| formula | space group | theory | result |
|---|---|---|---|
| FeMo2S4 | C2/c | r²SCAN | bulk modulus 101 GPa |
| caesium hexachloromolybdate(IV) (Cs2MoCl6) | Fm-3m | r2SCAN+U+rVV10 | electron DOS effective mass 3.7 m₀; Nc at 300 K 1.8e+20 cm⁻³; spacing of the two lowest conduction bands in the spin channel of the CBM 2.38 eV; spin splitting between the conduction band edges 1.17 eV; hole effective mass 3.4 m₀; hole DOS effective mass 3.9 m₀ |